First-principles data

Task: estimate the HSE result for CuCd₂GaTe₄ [I-42m, tetragonal].
Answer: reciprocal of the direction-averaged inverse hole effective mass 0.222 mₑ

Q: What does rSCAN give for Zr₃Pd₄Sb₂As₂ [I-42m, tetragonal]?
A: The reciprocal of the direction-averaged inverse hole effective mass is 0.398 mₑ.

Task: estimate the r2SCAN+rVV10 result for LiTa3O8 [P21/c] (remark: doubtful).
Answer: reciprocal of the direction-averaged inverse hole effective mass 2.146 mₑ

Q: What does rev-vdW-DF2 give for a 2D sheet of AuGaBrI₃ [P1, triclinic] (2 layers)?
A: The reciprocal of the direction-averaged inverse hole effective mass is 0.943 mₑ.

Task: estimate the optPBE-vdW result for SrMg₂Ti₂O₇ [Cm, monoclinic] (remark: doubtful).
Answer: reciprocal of the direction-averaged inverse hole effective mass 2.098 mₑ

Task: estimate the GGA-PBEsol result for ordered In₀.₁Ga₀.₅Al₀.₄P₀.₆Sb₀.₄ [C2, monoclinic].
Answer: reciprocal of the direction-averaged inverse hole effective mass 0.172 mₑ and alloy formation enthalpy from the Imm2 parent compounds In₃Al₂P₃Sb₂ and Ga₃Al₂P₃Sb₂ 0.392 meV atom⁻¹

Q: What does r²SCAN give for Cd3Zn2Se2Te3 [Imm2]?
A: The reciprocal of the direction-averaged inverse hole effective mass is 0.239 mₑ.

Q: What does mBJ give for YBiMo₂N₆ [C2/c, monoclinic]?
A: The reciprocal of the direction-averaged inverse hole effective mass is 1.095 mₑ and the median optical excitation energy is 4.912 eV.

Task: estimate the r2SCAN+D3(BJ) result for bismuth telluride chloride [P6₃mc, hexagonal].
Answer: reciprocal of the direction-averaged inverse hole effective mass 0.799 mₑ

Q: What does optB88-vdW give for a 2D sheet of stannic oxide [P-3m1, trigonal] (1 layer) (remark: doubtful)?
A: The reciprocal of the direction-averaged inverse hole effective mass is 3.711 mₑ.

Q: What does HSE give for Ba₄Zn₄P₂BiSbO₂ [P1, triclinic]?
A: The reciprocal of the direction-averaged inverse hole effective mass is 0.246 mₑ.

Q: What does GGA-PBEsol give for Cu₃InTiSe₄ [P-43m, cubic]?
A: The reciprocal of the direction-averaged inverse hole effective mass is 3.223 mₑ and the Γ-point frequency of the computational cell's topmost phonon branch is 347.7 cm⁻¹.

Q: What does DFT-LDA give for YInSe₃ [R3m, rhombohedral]?
A: The reciprocal of the direction-averaged inverse hole effective mass is 0.410 mₑ.

Task: estimate the GGA-PBEsol result for a 2D sheet of ordered BiSbS₁.₅Se₁.₅ [Pmc2₁, orthorhombic] (2 layers).
Answer: reciprocal of the direction-averaged inverse hole effective mass 0.518 mₑ

Q: What does GGA-PBEsol give for Cs₂La₂SnPbF₁₂ [P3, trigonal] (remark: doubtful)?
A: The reciprocal of the direction-averaged inverse hole effective mass is 5.420 mₑ.

Q: What does optB88-vdW give for Sr3SeTe2 [Immm]?
A: The reciprocal of the direction-averaged inverse hole effective mass is 0.382 mₑ.

Task: estimate the r2SCAN+D3(BJ) result for ordered Al₀.₂₅In₀.₅Ga₀.₂₅Se₀.₅S₀.₅ [Cm, monoclinic].
Answer: reciprocal of the direction-averaged inverse hole effective mass 0.379 mₑ

Q: What does MS-PBEl give for Rb2AgAuH6 [I4/mmm]?
A: The reciprocal of the direction-averaged inverse hole effective mass is 0.479 mₑ.

Q: What does r²SCAN give for ordered Al₀.₈Ga₀.₂P₀.₄As₀.₆ [Cm, monoclinic]?
A: The reciprocal of the direction-averaged inverse hole effective mass is 0.369 mₑ and the alloy formation enthalpy from the Imm2 parent compounds Al₅P₂As₃ and Ga₅P₂As₃ is 0.33 meV atom⁻¹.

Q: What does DFT-LDA give for BeCdHgS₃ [P3m1, trigonal]?
A: The reciprocal of the direction-averaged inverse hole effective mass is 0.285 mₑ.

Task: estimate the r2SCAN+rVV10 result for SrInAlTe₄ [P4/nbm, tetragonal].
Answer: reciprocal of the direction-averaged inverse hole effective mass 0.582 mₑ

Q: What does AM05 give for Li₄S₃OH₄ [Pm, monoclinic]?
A: The reciprocal of the direction-averaged inverse hole effective mass is 0.942 mₑ.

Q: What does r2SCAN+D3(BJ)-ATM give for CuSe₂Cl [P2₁/c, monoclinic]?
A: The reciprocal of the direction-averaged inverse hole effective mass is 1.223 mₑ.

Q: What does r2SCAN+rVV10 give for potassium tetrachloroferrate(III) [P2₁/c, monoclinic]?
A: The reciprocal of the direction-averaged inverse hole effective mass is 2.328 mₑ and the largest local spin magnetic moment μ_spin is 3.899 μ_B.